RPBE ΔSCF on r2SCAN+rVV10 geometries gives a C atom (in C4H10Al; bonded to 3 H and C; 3.3 Å above the adsorbate-free surface's top heavy atom) of reacted AlEt3 (split into C4H10Al (on Mo) and C2H5 (on Mo)) on bare Mo(110) surface (adsorbate coverage of 0.89 per nm²) (remark: not checked against measurements; other products may be lower) a core-level C 1s binding-energy shift (relative to C bonded to 3 H and C in gaseous AlEt3, after adding the adsorbate-free surface's work function) of -1.26 eV.
HSE06 predicts that interstitial H in rhombohedral LaAlO3 (space group R-3c) (remark: this charge state isn't settled) has a shortest H–O bond length, q = +1 of 0.98 angstrom and a shortest H–La bond length, q = -1 of 1.94 angstrom.
scalar-relativistic CCSD(T) gives an isolated pair of neutral S and Cr atoms (lowest electronic state found, relative to the separate atoms) (remark: not checked against measurements) an interaction energy at a separation of 0.5 Å of 804.2 eV, an interaction energy at a separation of 0.6 Å of 474.1 eV, an interaction energy at a separation of 0.7 Å of 290.6 eV, an interaction energy at a separation of 0.8 Å of 174.0 eV, an interaction energy at a separation of 0.9 Å of 103.9 eV and an interaction energy at a separation of 1 Å of 63.89 eV.
transition-state theory on HSE06-D3(BJ)//r2SCAN+rVV10 predicts that the reaction O-[C6H11]* + MoCl5 → O-MoCl4* + [C6H11]Cl at a full inhibitor layer of 3-hexyne (bound by hexyne + H* → C6H11*; 2.7 per nm²) on amorphous TiO2 with 4.1 OH per nm² (1.46 nm² cell, gas at 10 Pa) (remark: not checked against measurements; an unconfirmed saddle; one patch of a glass that a learned potential made; with estimated vibrations) has a log10 of the rate constant from the adsorbed state in s⁻¹ at 400 °C of 0.5.
HSE06 on r2SCAN geometries predicts that an O atom (bonded to 2 Ga and 1 Zn; 3.56 Å from the defect) at interstitial H (charge -1; as a hydroxyl; nearest metals Ga at 2.5 Å, Ga at 2.6 Å, Ga at 2.9 Å, Ga at 3.0 Å and Zn at 3.2 Å) in amorphous oxide with a metal composition of In:Ga:Zn = 1:2:1 (remark: such values missed their lab check; a learned potential made the glass; metals trap two of the electrons, and in HSE06 such forms are almost never as stable as charge +1) has an electric quadrupole coupling constant C_Q of the O-17 nucleus of 5.30 MHz.
PBEsol ΔSCF on HSE06 geometries predicts that a P atom (bonded to 3 Ga at 2.39 to 2.40 Å and 1 In at 2.53 Å; 0.7 Å into the In0.5Ga0.5P from the interface) in a stack of In0.5Ga0.5P grown pseudomorphically on GaAs(001) (remark: atoms' shifts narrowly missed their lab check; one small model of the interface; the alloy is an ordered stand-in) has a P 2p core-level shift with respect to the mean binding energy in the In0.5Ga0.5P interior of 0.08 eV, a P 2p core-level shift in the initial-state approximation, referenced to the mean line inside the In0.5Ga0.5P of 0.09 eV and a final-state part of the P 2p CLS (vs. In0.5Ga0.5P interior mean) of -0.01 eV.
r2SCAN predicts that the complex formed by P on the Si site and interstitial N (P_{Si}–N_{i}) in 4H-SiC (4H host, defect of charge 0 at the Si site having 4 C atoms between 1.89 and 1.90 Å away) has an average Bader charge of 2 Si atoms 3.2 Å from the defect center of 2.77 e, an average Bader charge of 2 C atoms 3.2 Å from the defect center of -2.71 e, a Si Bader charge (one atom, 3.5 Å from the defect center) of 2.74 e, a Si Bader charge (one atom, 3.6 Å from the defect center) of 2.73 e and an average Bader charge of 2 C atoms 4.5 Å from the defect center of -2.76 e.
r2SCAN-D4//ωB97X-D3(BJ) gives gaseous AlMe2(nPr) (name: dimethyl(propyl)aluminium) an adiabatic ionisation potential (AIP) of 7.98 eV.
r2SCAN predicts that Mo on Si's site in Si2ON2 (space group Cmc21) (remark: this charge state isn't settled) has a shortest Mo–O bond length, q = -1 of 1.98 angstrom and a Mo dopant offset from the lattice site at q = -1 of 0.39 angstrom.
ωB97M-V//ωB97X-D3(BJ) predicts that the gas-phase abstraction ScCl3 + H → ScCl2 + HCl (remark: this method missed its lab check on activation energies; the saddle lies below the separated products) has an activation enthalpy at 298 K relative to the separated reactants on the doublet surface of 5.8 kJ mol⁻¹.
RPBE//rev-vdW-DF2 predicts that the reaction SiI3N(C(CH3)(NCH3))(CH3)* → Me-amd* + SiI3* on Ni/Si-terminated NiSi(111) (Me-amd: N,N'-dimethylacetamidinate) (remark: a lower, chelated state may have been missed; a lower path, on which other bonds change too, may exist; only an estimate, as no saddle converged; the reactant is unbound in this method, so this means little) has an activation energy (Ea) relative to the adsorbed reactant state of 0.88 eV.
ωB97M-V//ωB97X-D3(BJ) gives the gas-phase dissociative electron attachment e⁻ + MoO2Et → Mo(O)Et + O⁻ (remark: not checked against measurements) an Eth (thermochemical, 0 K) of 5.18 eV.
PW6B95-D3(BJ)//ωB97X-D3(BJ) gives the reactant complex of the gas-phase reaction HfI4 + Si(OH)(CH3)(OSiH3)2 → Hf(OSi(CH3)(OSiH3)2)I3 + HI (singlet; second reactant: a molecular model of a silanol beside a methyl; surface modeled: a low-k organosilicate) (remark: not checked against measurements) an enthalpy at 298 K with respect to the infinitely separated reactants of -83.6 kJ mol⁻¹.
DD-PBE0 predicts that the fluorine-on-oxygen substitutional defect in InGaZnO4 (amorphous, 3 K/ps cooling) (O site, originally CN = 3 with r(O–In) = 2.06, 2.09, 2.10 Å) (remark: a learned potential made the glass; not checked against measurements; one site in one model) has a reaction energy for filling the oxygen vacancy with ½F2 (charge state 0 → +1, Fermi level at the CBM, negative if favorable) of -3.93 eV and a reaction energy for filling the oxygen vacancy with ½F2 (charge state +2 → +1, Fermi level at the CBM, negative if favorable) of -5.55 eV.
HSE06 + Boltzmann transport with a constant mean free path gives ZrW2 (space group Fd-3m, cubic) (DFT-r2SCAN optimised crystal structure) (remark: the same calculation in r2SCAN missed its lab check; the mean Hall coefficient's sign depends on the scattering that is assumed) an ordinary Hall effect (OHE) coefficient at 295 K (weak field, negative for electrons) of -3.49 ×10⁻¹⁰ m³/C.
ωB97M-V//ωB97X-D3(BJ) predicts that gaseous Ir(C5Me5)⁻ (anion of: (pentamethylcyclopentadienyl)iridium) has a ground state multiplicity M of 4.